DFT results

DFT (LDA) run on In3PAs2 (010) in Imm2, No. 44, 19.0 Å film finished: VBM depth below vacuum = 5.06 eV
PBE+D3(BJ) run on Li2Sr2CTe (100) in Pmn2_1, No. 31, 8.2 Å film finished: VBM depth below vacuum = 2.32 eV
DFT (PBE) run on BiIn2SbTe6, isolated sheet (remark: doubtful) finished: VBM depth below vacuum = 5.14 eV
DFT (PBEsol) run on CuPt-ordered In0.5Al0.5P (11-20), 10.0 Å film finished: VBM depth below vacuum = 5.47 eV